DFT results

When a sheet of ScBi2SbTe6 in Pm (2 layers) is calculated with HISS (remark: doubtful), the electron affinity is 4.76 eV.
We ran DFT-PBEsol on the (100) surface of HgRb2GeSe4 in I-4, tetragonal (7.7 Å thick) and found that its surface energy is 0.18 J/m².
We ran r²SCAN+SOC on AlLa2Mg in P4/mmm, tetragonal and found that its density of states within about 0.4 eV of the Fermi level is 0.760 states/eV per atom.
We ran DFT-PBEsol on the (001) surface of PtEuGe in P213, cubic (6.5 Å thick) and found that its density of states within about 0.2 eV of the Fermi level is 2.511 states/eV per atom, its spin polarisation near the Fermi level is 77.65 % and its largest spin moment on one atom is 6.784 μB.
When alpha-V2O5 is calculated with SOGGA, the mean electron effective mass is 2.81 electron masses.
When ZrHf2CN2 in Immm, orthorhombic is calculated with optB88-vdW, the density of states within about 0.2 eV of the Fermi level is 0.272 states/eV per atom.
We ran PBEsol+D3(BJ) on AlZn2NO2 in Cmc21, orthorhombic and found that its hole mass (harmonic mean over directions) is 0.917 m_e.
We ran DFT-PBEsol on the (101) surface of AlMn3Cr2 in P4/mmm, tetragonal (10.6 Å thick) (remark: doubtful) and found that its net magnetic moment is 0.25 μB per atom.
When Ti substituting for In in Li2InAlSe4 in I-42m (1 in 4) is calculated with DFT-HSE06, the theoretical gap between filled and empty levels is 2.139 eV, the net spin moment of the cell is 1 μB and the largest spin moment on one atom is 0.892 μB.
When the (110) surface of Ru4NbY3 in P4/mmm, tetragonal (9.3 Å thick) is calculated with DFT-r2SCAN, the mean distance to the nearest neighbour is 2.727 Å, the distance between the film's outermost nuclei is 7.452 Å and the shortest distance between two atoms is 2.521 Å.
When the (001) surface of InGaS2 in C2/c (11.9 Å film) is calculated with DFT (LDA) (remark: doubtful: it includes the strain energy of another functional's geometry), the surface energy is 0.55 J/m².
We ran DFT-r2SCAN on a scandium dopant on a zirconium site (next to 5 Rh and 3 Ru) in Rh2RuZr3 in P-3m1, trigonal (1 out of 18) and found that its lattice constant a is 4.629 Å, its lattice constant c is 5.655 Å, its mean distance from the doped site to its 8 nearest neighbours is 2.840 Å and its change in volume per atom is -0.294 %.
When SnPbO3 in C2/c, monoclinic is calculated with DFT-r2SCAN, the lattice constant a is 9.950 Å, the lattice constant b is 5.773 Å and the lattice constant c is 9.984 Å.
We ran DFT-r2SCAN on As substituting for Se (site 2 of 4) in Hg5Zn2Se7 in P1 (1 in 14) and found that its substitution energy is 1.41 eV.
When ordered Hf0.5Zr0.375Ti0.125 in Pmn21, orthorhombic is calculated with DFT-PBEsol, the density of states within about 0.4 eV of the Fermi level is 1.100 states/eV per atom, the shear modulus (Hill average) is 43.77 GPa, the Young's modulus (Hill average) is 115.6 GPa, the Poisson's ratio (Hill average) is 0.321, the longitudinal speed of sound in a polycrystal is 4.061 km/s and the transverse speed of sound in a polycrystal is 2.085 km/s.
We ran DFT-r2SCAN on Ti2Sn2AuAg3Te8 in C2, monoclinic (remark: doubtful: the gap is so narrow that the bands may be inverted) and found that its hole mass (harmonic mean over directions) is 0.227 m_e.